compound; symmetry; functional; bulk modulus K [GPa]
Co2PdCuO4; P2/m; SevenNet-l3i5 (machine-learned potential); 118
Ga2Ni3Sc; P63/mmc; PET-OMat-S (machine-learned potential); 133